Simulation summary

amorphous indium gallium zinc oxide with an atomic ratio of In:Ga:Zn = 5:1:3, In atom (bonded to 6 O; 3.31 Å from the defect) at an O vacancy (charge +2; the missing O was bonded to 2 In and 2 Zn; nearest metals In at 2.1 Å, Zn at 2.4 Å, In at 2.5 Å, Zn at 2.7 Å and Zn at 2.9 Å) by LAK on r2SCAN geometries (remark: such values missed their lab check, which had only other elements; a learned potential made the glass; includes a lasting rearrangement of the glass) -> ¹¹⁵In nuclear quadrupole coupling constant (C_Q) -167 MHz
reaction SiH3CH3* → CH3* + SiH3* on Si-terminated PtSi(011) (axes b < a < c) precovered with 15.8 Si per nm², cell cross-section 1.58 nm^2 by r2SCAN+rVV10//rev-vdW-DF2 (remark: the same calculation in rev-vdW-DF2 missed its lab check on clean surfaces' barriers; the search may have missed a lower arrangement of the layer) -> forward activation barrier from the adsorbed reactant 1.90 eV, apparent activation energy relative to the gas-phase reactant 1.56 eV
unsupported 6-cation-layer HfO2 (111) slab cleaved from the monoclinic P21/c phase, Hf-site Gd doping in the second metal layer, 2 Gd and 1 vacant O site per 49 Å² of film, uncapped by PBEsol on r2SCAN+rVV10 geometries (remark: the same calculation in r2SCAN+rVV10 missed its lab check) -> energy change on dopant segregation from the film center (negative if energetically preferred) -0.578 eV per Gd
amorphous ternary oxide containing indium and zinc in a mole ratio of 5 to 1, Zn atom (bonded to 4 O at 1.91 to 2.09 Å), melt-quench model no. 3, without defects by r2SCAN with semicore states (remark: such values missed their lab check; a learned potential made the glass) -> ⁶⁷Zn NQCC (C_Q) -25.9 MHz
amorphous In-Ga-Zn oxide (In:Ga:Zn = 1:1:4), H atom (neighbours Zn at 1.64 Å (which has 2 O), Zn at 1.71 Å (4 O); nearest O at 2.57 and 2.82 Å) at an O vacancy with one H 2.9 Å away (charge -1; as H on metal; the missing O was bonded to 4 Zn; the metals nearest to the vacant site are Zn at 1.1 Å, Zn at 1.6 Å, Zn at 2.2 Å, Zn at 3.2 Å and Zn at 3.3 Å) by LAK on r2SCAN geometries (remark: such values missed their lab check, which had only other elements; a learned potential made the glass; metals trap two of the electrons, and in HSE06 such forms are almost never as stable as charge +1; includes a lasting rearrangement of the glass) -> C_Q (e²qQ/h) of ²H 0.067 MHz, quadrupolar asymmetry 0.38
hydroxylated α-Al2O3 (0001) facet with bridge-bonded OH at a surface concentration of 15.3/nm², surface O atom (bonded to H and 2 Al, and to Zr of the adsorbate; donating 2 H bonds to O; level with the adsorbate-free surface's top heavy atom) beside the adsorbed product of the step O-H* + Zr(NEtMe)4 → O-Zr(NEtMe)3* + HNEtMe, θ = 0.73 nm⁻² by r2SCAN on r2SCAN+rVV10 geometries (remark: the product may have lower forms) -> net Bader charge of the oxygen atom in the ground state -1.52 e, Bader charge on O in the core-hole state, including the charge of the hole -0.95 e
OOH adsorbate on Ru(0001) with a preadsorbed Me-amd density of 3.1 nm⁻², 1.59 nm² cell, Me-amd: N,N'-dimethylacetamidinate by rev-vdW-DF2 (remark: this method missed its lab check on clean surfaces; an adsorbed state may be short-lived; a bond is so stretched that an adsorbate may be little more than its pieces; includes a transfer of charge that depends on the cell, and is probably overstated; the clean surface was searched harder than the layer; the clean surface's cell may differ in width) -> change in adsorbate binding energy from the clean surface (positive = weakened, negative = strengthened) 0.29 eV
OH-terminated α-cristobalite SiO2(101) with 4.9 single Si-OH groups per nm², gain peak (mostly the O-H stretch of hydrogen-bonded OH bonded to Si; the highest in wavenumber of 3 such) in the infrared difference spectrum (after less before, reacting groups only, field normal to the surface, 20 cm-1 line width) of the step O-H* + Si(nPr)(OMe)3 → O-Si(OMe)3* + C3H8, supercell cross-section 1.6 nm² by r2SCAN+rVV10 (remark: such values missed their lab check in r2SCAN+rVV10; the product may have lower forms) -> harmonic frequency 3620 cm^-1
gaseous Ni(OH)(dmap), name: (1-dimethylamino-2-propoxo)(hydroxo)nickel by ωB97X-D3(BJ) -> distance from the nickel centre to a ligand oxygen atom 1.797 Å, distance between Ni and N 2.072 Å, N-Ni-O bond angle (min.) 88 degrees, largest N–Ni–O bond angle 99 degrees, θ(O–Ni–O) 172 degrees
Zn2SnO4 (P4122) doped with 1.5×10^21 cm^-3 Sb on Zn sites (6.25% substitution), neutral dopant in a periodic supercell, site coordinated by 4 O, undoped r2SCAN lattice parameters, site symmetry 2, without SOC by r²SCAN (remark: not checked against measurements) -> calculated mean Sb s-like gap-state energy above the VB edge 1.02 eV, calculated onset of the Sb s impurity band in the band gap, measured from the valence band top 0.86 eV, calculated energy of the top of the Sb s gap level above Ev 1.10 eV, filling of the Sb s level in the gap 100 %, Sb share of the in-gap Sb s level 27 %
decomposition of MoF2* into MoF* and F* over the Mo/Si-terminated (110) facet of MoSi2 in its tetragonal phase by rev-vdW-DF2 (remark: this method missed its lab check) -> forward activation barrier from the adsorbed reactant 0.76 eV
Si(100)(2×1) with two H atoms per dimer (one on each Si), etch step H2O2(g) → H2O (near the surface, with no covalent bond to it) + O (on the site's neighbour Si and a further Si), with the surface's Si-Si parted (the first reaction of H2O2 near the C-Si back bond of (*Si)2(*SiH)CH; C in place of the reacting Si atom), supercell cross-section 1.18 nm² by transition-state theory on HSE06-D3(BJ)//r2SCAN+rVV10 with a ωB97M-V cluster correction (remark: r2SCAN+rVV10 missed its lab check on barriers; another bond may react more easily) -> log10 of the reaction rate per free site in s⁻¹ from the gas phase at 1 Torr and 25 °C -9.0, log10 of the reaction rate per free site in s⁻¹ from the gas phase at 1 Torr and 250 °C -4.0, log10 of the reaction rate per free site in s⁻¹ from the gas phase at 1 Torr and 600 °C -1.2, log10(k/s⁻¹) for barrier crossing from the adsorbed state at 25 °C -4.5, log10(k/s⁻¹) for barrier crossing from the adsorbed state at 250 °C 2.6, log10(k/s⁻¹) for barrier crossing from the adsorbed state at 600 °C 6.4
second activated complex formed as HF acts with H3O⁺ to break the Hf–O bond of Hf(OH)3-OHf(OH)3 (a cluster mimicking HfO2) in aqueous solution, 3 further explicit waters, etchant at 1 mol/L, its parts already together, a path on which the metal first binds the new group; at this point: Hf-O breaks by B3LYP-D4/C-PCM -> length of the Hf–O bond to the leaving group 2.863 Å, imaginary frequency (absolute value) 78 cm^-1
amorphous ternary oxide containing gallium and zinc in a mole ratio of 5 to 1, 11 O atoms (those within 4 Å of the defect) at an O vacancy (charge +2; the missing O was bonded to 2 Ga and 1 Zn; nearest metals Ga at 1.8 Å, Zn at 2.4 Å, Ga at 2.5 Å, Ga at 3.2 Å and Ga at 3.5 Å) by r²SCAN (remark: not checked against measurements; a learned potential made the glass; without the cell's charged background, about 0.2 eV higher per unit of positive charge) -> initial-state contribution to the mean oxygen 1s binding-energy shift from the same atoms in the absence of the defect 0.21 eV
3C-CSi, interstitial Cr (Cr_i), charge state +1, 5 unpaired electrons by HSE -> Cr–C interatomic distance (4 closest C neighbours) 1.97 Å, force constant k of the Cr–C stretch (4 nearest C atoms) 13.6 eV/Å², Cr–Si interatomic distance (6 closest Si neighbours) 2.32 Å, force constant k of the Cr–Si stretch (6 nearest Si atoms) 7.9 eV/Å²
CdTe (cadmium telluride), missing Te atom (v_Te), charge 0, atom: Te with 4 Cd at 2.81 to 2.99 Å, 4.5 Å from the defect by HSE06 ΔSCF on r2SCAN geometries (remark: such values missed their lab check, which had only other elements) -> Te 3d BE shift vs. pristine crystal -0.24 eV
AlN (aluminum nitride) (space group P63mc, No. 186), Cr substituting for Al at an a-type threading edge dislocation (TED), Burgers vector 1/3⟨11-20⟩, line along [0001], glide plane (1-100), core structure: 4 ring, one defect per 10.0 Å of line by r²SCAN (remark: not checked against measurements) -> core-site defect level (+1/0) above bulk Ev 0.98 eV, core-site defect level (0/-1) above bulk Ev 2.74 eV, (+2/+1) transition level above the bulk valence band maximum for the defect in bulk material 0.00 eV, (+1/0) transition level above the bulk valence band maximum for the defect in bulk material 2.23 eV, (0/-1) transition level above the bulk valence band maximum for the defect in bulk material 3.27 eV, (-1/-2) transition level above the bulk valence band maximum for the defect in bulk material 4.48 eV
dissociation of adsorbed SiH3CH3 into adsorbed CH3 and SiH3 on Si-terminated NiSi2(111) with 15.6 preadsorbed Ni atoms per nm², cell cross-section 1.15 nm^2 by rev-vdW-DF2 (remark: not checked against measurements) -> ΔE_rxn (species adsorbed separately) 0.25 eV
HCl + Ti(OH)3(OTiF2(OH)) → TiF2Cl(OH) + Ti(OH)4 (in water), non-ionized species at 1 mol·L⁻¹ in pure water, solvent not modeled explicitly by DLPNO-CCSD(T)/CBS//B3LYP-D4 plus ωB97M-V/SMD solvation (remark: checked against only a few measurements) -> ΔG_rxn at 25 °C 4.3 kJ mol⁻¹
zinc-blende InP (space group F-43m), Sb on In's site, in its lowest form at each charge by r²SCAN -> (2+/1+) charge transition level above the VBM 0.54 eV, dε(+2/+1)/dP, referenced to the VBM 15 meV/GPa, pressure coefficient of the depth of the (+2/+1) charge transition level below the conduction band edge 71 meV/GPa
first transition state in the aqueous cleavage of the Ge-Ge bond of Ge(OGeH3)3-GeH3 (a cluster model of germanium under its native oxide) by F⁻, 3 further explicit waters, etchant at 1 mol/L, associative path; at this point: Ge-F forms by B3LYP-D4/C-PCM -> Ge–Ge(leaving group) distance 2.421 Å, imaginary frequency (absolute value) 46 cm^-1, forming Ge–F bond distance 2.460 Å, ∠(incoming group···central atom–leaving group) 74 degrees
C (space group Fd-3m, No. 227), Mg–vacancy pair (v_C–Mg_C), charge -1, spin 3/2, about C2h symmetry, nucleus: C with 3 C at 1.49 to 1.51 Å and 1 Mg at 2.09 Å, with the most spin, mean of 4 alike by HSE (remark: the ground state is unsure) -> ¹³C hyperfine tensor eigenvalue with the smallest absolute value 31.9 MHz, ¹³C hyperfine principal value A2 (intermediate in magnitude) 32.1 MHz, A(¹³C) principal value (largest in magnitude) 80.0 MHz, part of the ¹³C hyperfine constant a_iso due to core-electron spin polarization -18.2 MHz
GaN (gallium nitride), H-In pair (H_i–In_Ga), overall spin moment 1 μB when the defect charge is 0, 0 μB when it is -1, metastable arrangement when it is 0 by HSE06 + one-dimensional multiphonon theory (remark: one charge is never the lowest (negative U); the pair isn't bound at some charges; other routes probably dominate; such values missed their lab check badly, and real capture can be far faster) -> hole trapping cross-section at 300 K, direct multiphonon mechanism, trap charge -1 before capture 1.7e-19 cm², hole trapping cross-section at 150 K, direct multiphonon mechanism, trap charge -1 before capture 1.1e-19 cm², hole trapping cross-section at 450 K, direct multiphonon mechanism, trap charge -1 before capture 4.3e-19 cm², Cp (300 K, direct multiphonon capture, defect charge q = -1 before capture) 1.7e-12 cm³/s, activation energy of the hole capture cross section near 300 K for charge state -1 0.04 eV
wurtzite ZnO (space group P63mc), Co on Zn's site, neutral, 3 unpaired electrons by HSE -> Co–O interatomic distance (3 closest O neighbours) 1.98 Å, force constant k of the Co–O stretch (3 nearest O atoms) 6.0 eV/Å², distance between Co and its 4th closest O neighbour 2.00 Å, Co–O stretching force constant for the 4th nearest O atom 5.7 eV/Å²
non-crystalline Ga2O3, O atom (bonded to 3 Ga; 2.89 Å from the defect) (the lower in shift of 2 such) at an O vacancy holding one H (charge +1; as H on metal; the missing O was bonded to 3 Ga; nearest metals Ga at 1.7 Å, Ga at 1.9 Å, Ga at 2.8 Å, Ga at 2.9 Å and Ga at 3.2 Å) by r²SCAN (remark: not checked against measurements; a learned potential made the glass; without the cell's charged background, about 0.2 eV higher per unit of positive charge; with the core hole its sign may differ) -> initial-state oxygen 1s core-electron binding energy minus its mean value in the film without defects 0.01 eV, defect-induced initial-state shift in the O 1s binding energy of the same atom 0.11 eV
polar orthorhombic (Pca21) HfO2 with Se on 1.56% of the anion sites, stress-free, Hf32O63Se cell, single domain, axis 1 the long one and 3 along the polarization as counted from fluorite by DFT-LDA (remark: not checked against measurements) -> elastic constant C11 416 GPa, elastic constant C22 399 GPa, elastic constant C33 384 GPa, elastic constant C23 139 GPa, elastic constant C13 130 GPa, elastic constant C12 175 GPa
metal-ferroelectric-metal stack of (001)-oriented P4mm PbZr0.5Ti0.5O3 and Ir(001) electrodes at zero bias, 16 cation planes thick, ending in (Zr,Ti)O2 below and PbO above, ordered alloy, fcc Ir strained to fit the film, abrupt single-domain model, polarized away from the top interface, at the interface that the polarization points toward by r2SCAN+rVV10 (remark: not checked against measurements) -> film–electrode spacing, measured from the outermost cations to the first electrode plane 1.99 Å, buckling of the interfacial electrode plane 0.19 Å, net charge of the nearer electrode half by Bader partitioning, normalised to interface area -1.56 e/nm², average Bader charge of the film's outermost O atoms -1.21 e, maximum protrusion of film oxygen beyond the film's outermost cations -0.16 Å
reaction Cu(dmap)2* → Cu(CH3N(CH3)CH2C(CH3)O)(dmap)* + H* on Al-terminated θ-CuAl2(001) precovered with 21.9 Cu per nm², 1.83 nm² cell, dmap: 1-dimethylamino-2-propoxide by harmonic transition-state theory on optB88-vdW//rev-vdW-DF2 (remark: the same calculation in rev-vdW-DF2 missed its lab check on clean surfaces' barriers; the surface itself rearranges; a bond is so stretched that an adsorbate may be little more than its pieces; the layer has a lower arrangement that the search missed; the barrier may be far too high, as the path may not begin at the reactant's lowest pose; the layer rearranges into a lower form than its reference; the layer is metastable; may be too fast, as any rise to the separated fragments isn't counted) -> log10 of the forward rate constant in s⁻¹ at 200 °C 1.6, log10 of the forward rate constant in s⁻¹ at 300 °C 3.7, log10 of the forward rate constant in s⁻¹ at 400 °C 5.2
β-ZrF4(100) with one added ZrF4 unit, reaction Zr(tfac)3* + F* + Htfac(g) → Zr(tfac)4* + HF(g) (tfac = trifluoroacetylacetonate) at the added Zr atom (originally bonded to 6 F), 1.54 nm^2 surface supercell by ωB97M-V//r2SCAN+rVV10 (remark: not checked against measurements; a state may be metastable; crowded by its periodic images) -> reaction energy ΔE for taking up the ligand 0.79 eV
transition state of the gas-phase ligand exchange Ir(cod)Cp + AlH3 → IrH(cod) + AlH2Cp, singlet path, step 1 of 2; cod: 1,5-cyclooctadiene by ωB97X-D3(BJ) -> Al–C distance (bond formed in the reaction) 2.32 Å, Al–C Mayer BO (bond made in the reaction) 0.41
Cl migration along the Σ9 (221)[1-10] symmetrical tilt grain boundary in fcc Rh by RPBE (remark: the same calculation in r2SCAN missed its lab check) -> activation enthalpy of diffusion in the [1-10] direction, including any defect formation enthalpy 1.15 eV, activation enthalpy of diffusion in the [11-4] direction, including any defect formation enthalpy 1.72 eV, activation energy difference relative to bulk diffusion, along the easiest direction -1.45 eV, segregation-corrected activation energy difference, Qgb + E_seg − Q_bulk (easiest direction) -2.56 eV
amorphous indium gallium zinc oxide with an atomic ratio of In:Ga:Zn = 10:1:1, O atom (bonded to 4 In at 2.12 to 2.49 Å), melt-quench model no. 6, without defects by LAK on r2SCAN geometries (remark: such values missed their lab check; a learned potential made the glass) -> ¹⁷O NMR quadrupolar coupling parameter C_Q -3.14 MHz